Crystal  Symmetry  System  Theory  Remark  Result
rhombohedral LaAlO3  R-3c  Hf on Al's site next to Sr on La's site, charge 0, atom: O with 1 Al at 1.85 Å, 1 Hf at 2.01 Å, 3 La at 2.53 to 2.99 Å and 1 Sr at 2.79 Å, 2.0 Å from the defect  r2SCAN ΔSCF  such values missed their lab check  ΔEB(O 1s) relative to the perfect crystal 0.28 eV; initial-state O 1s binding-energy shift with respect to the pristine crystal 0.33 eV; final-state contribution to the O 1s core-level shift relative to the perfect crystal -0.05 eV
Mo(PF3)6 adsorbed on the silicon-terminated (112) face of tetragonal MoSi2 already covered with 19.4 molybdenum atoms per square nanometer  -  1.65 nm² of surface per periodic cell  RPBE//rev-vdW-DF2  the same calculation in rev-vdW-DF2 missed its lab check on clean surfaces  adsorption energy (negative values indicate binding) 0.51 eV
Al3Ni2  P-3m1, No. 164  V_Ni–Cl complex  r2SCAN+rVV10 on rescaled r2SCAN geometries  not checked against measurements; the lowest interstitial has a host atom off its site, which may take a high barrier to reach; in the undisturbed crystal it would dissolve less, bind to vacancies much more strongly and perhaps move faster  log₁₀ cv for 50% Cl trapping at 100 °C (cv in vacancies per host atom) -19.7; log₁₀ cv for 50% Cl trapping at 400 °C (cv in vacancies per host atom) -10.7; log₁₀ cv for 50% Cl trapping at 800 °C (cv in vacancies per host atom) -6.6
NiSi (MnP prototype), (011) twin boundary, B interstitial  -  area per solute atom of 0.66 nm²  DFT (r2SCAN)  not checked against measurements  change in Griffith work of interfacial separation per solute atom (Rice-Wang, negative if embrittling), solute at the energetically preferred site on either fracture surface -1.19 eV; solute-induced change in work of separation, with the solute at its most stable site on either fracture surface -0.29 J m-2; fracture-surface segregation energy, lowest over the sites of both surfaces, relative to interstitial solute in bulk NiSi (negative = attractive) -1.69 eV
bare β-Si3N4(10-10)  -  O atom (bonded to H and C, and to Si of the surface) of intact adsorbed EtOH, coverage 0.76 per nm²  PBEsol ΔSCF on r2SCAN+rVV10 geometries  its lab check passed, but had no case like this; a bond of the surface opens  EB(O 1s) (adsorbate-free surface E_vac = 0, calibrated to one experimental line) 541.70 eV
anatase titanium dioxide  I41/amd, No. 141  Mg_Ti defect, total magnetization (μB): 2 for q = +2, 1 for q = +1  HISS  the same atoms are lower as another defect; from an extrapolated curve; such barriers missed their lab check, and real ones can be far lower  Eb (Marcus), electron capture, q = +2 0.49 eV
ZnS, layered hexagonal, buckling suppressed by constraint, Cd dopant on 33.3% of cation sites  -  zero stress, one Zn32Cd16S48 special quasirandom structure (SQS)  HSE06 on r2SCAN+rVV10 geometries  not checked against measurements  relative energy (wurtzite phase = 0) 290.4 meV per formula unit
a-InGaO (In:Ga = 1:5)  -  O atom (bonded to 2 In and 1 Ga at 1.82 to 2.08 Å), quenched, defect-free, sample ID 5  HSE06 on r2SCAN geometries  such values missed their lab check; a learned potential made the glass  ¹⁷O quadrupole coupling constant (C_Q) 4.94 MHz
WBr(ads) on Si-terminated t-WSi2(112) with preadsorbed Si (14.5 nm⁻²)  -  1.24 nm² of surface per periodic cell  rev-vdW-DF2  the surface itself rearranges; the layer rearranges into a lower form than its reference; the search may have missed a lower arrangement of the layer  nearest-neighbour W_ads–Si_surf distance 2.44 angstrom; d_min(W_ads-W_surf) 3.33 angstrom; d(W–Br) in the adsorbate 2.47 angstrom
monoclinic hafnia  -  Cu_i-Ba_Hf pair, charge state -3  DFT (r2SCAN)  -  Bader partial charge q on one hafnium atom lying 2.9 Å from the defect center 2.56 e; Bader partial charge q on one oxygen atom lying 3.2 Å from the defect center -1.27 e; Bader partial charge q on one oxygen atom lying 3.4 Å from the defect center -1.34 e; Bader partial charge q on one oxygen atom lying 3.5 Å from the defect center -1.34 e; O Bader charge (mean of 2 atoms, 3.8 Å from defect centre) -1.33 e; Bader partial charge q on one hafnium atom lying 3.9 Å from the defect center 2.49 e
P diffusion along the (21-31) twin boundary in hcp Ru  -  -  DFT (r2SCAN)  this method missed its lab check; may depend on the cell's width  activation energy difference relative to bulk diffusion, along the easiest direction -2.17 eV; lowest grain-boundary diffusion activation energy relative to bulk, including the segregation energy -4.17 eV
initially bare 4H-SiC(11-20) after adsorption of 7.5 HCl per nm²  -  reaction HCl(g) → HCl(surface, split or whole), simulation cell with a 1.07 nm² cross-section parallel to the surface  HSE06//r2SCAN+rVV10  r2SCAN+rVV10 missed its lab check on metals  mean differential reaction energy over the range from zero to this coverage -3.21 eV; avg. reaction energy, initial coverage 3.7 nm⁻², final coverage as stated -3.08 eV
monoclinic zirconium dioxide  -  Ti_Zr-F_O pair, charge -1, spin 1, on the O site with 3 Zr at a mean 2.09 Å, about C1 symmetry, nucleus: O with 3 Zr at 2.12 to 2.18 Å and 1 Ti at 2.27 Å, 2.27 Å from the atom with the most spin  DD-PBE0 on HSE06 geometries  the sign means little, as η is near 1  electric quadrupole interaction constant eQV_zz/h of O-17 0.59 MHz
amorphous multicomponent oxide with In, Ga and Zn cations in a mole ratio of 1:4:1  -  O atom (bonded to 2 In and 1 Ga; to 2 In and 2 Ga without the defect; 2.90 Å from the defect) at an O vacancy (charge +2; the missing O was bonded to 1 In, 2 Ga and 1 Zn; nearest metals In at 2.4 Å, Ga at 2.5 Å, Zn at 2.7 Å, Ga at 2.8 Å and Zn at 3.2 Å)  LAK on r2SCAN geometries  such values missed their lab check; a learned potential made the glass; includes a lasting rearrangement of the glass  ¹⁷O quadrupole coupling constant (C_Q) 4.54 MHz
polar orthorhombic Hf0.5Zr0.5O2 (space group 29) with cation-site Sc at 12.5% and compensating O vacancies on 3.12% of the O sublattice  -  uniform cation-plane-crossing switching path through Pbcm (oxygen crosses), (111) film, ε_biax = 0%, one quasirandom Hf14Zr14Sc4O62 cell  DFT (r2SCAN)  the same calculation in r2SCAN+rVV10 missed its lab check; real films switch at far lower fields  forward-switching intrinsic Ec, from the steepest gradient of the energy–polarization path 20.6 MV/cm; intrinsic switching field from the maximum slope of the energy path, backward 18.8 MV/cm
polar orthorhombic Hf0.5Zr0.5O2 (space group 29) with cation-site Be at 3.12% and compensating O vacancies on 1.56% of the O sublattice  -  (111) film, -2% biaxial strain, one Zr16Hf15BeO63 SQS, lowest-barrier unconstrained switching path found, 32 f.u.  DFT (r2SCAN)  not checked against measurements  polarization reversal barrier 20.1 meV per formula unit